Calculated properties

With transition-state theory with Eckart tunneling on CCSD(T)//ωB97X-D3(BJ), we obtain for the gas-phase protolysis MoO2Cl2 + CH3CH2OH → MoO2(CH3CH2O)Cl + HCl (remark: the same calculation in ωB97M-V missed its lab check on rates; its basis overbinds saddles with such heavy atoms, so the barrier is probably too low) a base-10 logarithm of the limiting high-pressure rate constant k_∞ in cm³ molecule⁻¹ s⁻¹ at 100 °C of -18.0, a base-10 logarithm of the limiting high-pressure rate constant k_∞ in cm³ molecule⁻¹ s⁻¹ at 200 °C of -17.3, a base-10 logarithm of the limiting high-pressure rate constant k_∞ in cm³ molecule⁻¹ s⁻¹ at 300 °C of -16.9 and a base-10 logarithm of the limiting high-pressure rate constant k_∞ in cm³ molecule⁻¹ s⁻¹ at 400 °C of -16.6.

Calculations on the gas-phase protolysis Cu(P(CH3)3)Cp + HCl → Cu(P(CH3)3)Cl + CpH with transition-state theory with Eckart tunneling on r²SCAN-D4//ωB97X-D3(BJ) (remark: the same calculation in ωB97M-V missed its lab check on rates) yield a base-10 logarithm of the limiting high-pressure rate constant k_∞ in cm³ molecule⁻¹ s⁻¹ at 100 °C of -13.3, a base-10 logarithm of the limiting high-pressure rate constant k_∞ in cm³ molecule⁻¹ s⁻¹ at 200 °C of -13.4, a base-10 logarithm of the limiting high-pressure rate constant k_∞ in cm³ molecule⁻¹ s⁻¹ at 300 °C of -13.4 and a base-10 logarithm of the limiting high-pressure rate constant k_∞ in cm³ molecule⁻¹ s⁻¹ at 400 °C of -13.4.

Calculations on the exchange reaction MoH(O)2I(g) + SiH4(g) → MoH2(O)2(g) + SiH3I(g) with transition-state theory with Eckart tunneling on PBE0-D3(BJ)//ωB97X-D3(BJ) (remark: not checked against measurements) yield a base-10 logarithm of the limiting high-pressure rate constant k_∞ in cm³ molecule⁻¹ s⁻¹ at 100 °C of -23.4, a base-10 logarithm of the limiting high-pressure rate constant k_∞ in cm³ molecule⁻¹ s⁻¹ at 200 °C of -21.3, a base-10 logarithm of the limiting high-pressure rate constant k_∞ in cm³ molecule⁻¹ s⁻¹ at 300 °C of -19.8 and a base-10 logarithm of the limiting high-pressure rate constant k_∞ in cm³ molecule⁻¹ s⁻¹ at 400 °C of -18.8.

With transition-state theory with Eckart tunneling on ωB97M-V//ωB97X-D3(BJ), we obtain for the gas-phase protolysis Cu(dmap)2 + CH3OH → Cu(CH3O)(dmap) + Hdmap (Hdmap: 1-dimethylamino-2-propanol, dmap: 1-dimethylamino-2-propoxide) (remark: this method missed its lab check on rates; in ωB97M-V at 300 °C it's limited by the products' separation, so only an upper bound; overstated, as the saddle lies below the reactants) a base-10 logarithm of the limiting high-pressure rate constant k_∞ in cm³ molecule⁻¹ s⁻¹ at 100 °C of -19.7, a base-10 logarithm of the limiting high-pressure rate constant k_∞ in cm³ molecule⁻¹ s⁻¹ at 200 °C of -17.0, a base-10 logarithm of the limiting high-pressure rate constant k_∞ in cm³ molecule⁻¹ s⁻¹ at 300 °C of -15.3 and a base-10 logarithm of the limiting high-pressure rate constant k_∞ in cm³ molecule⁻¹ s⁻¹ at 400 °C of -14.8.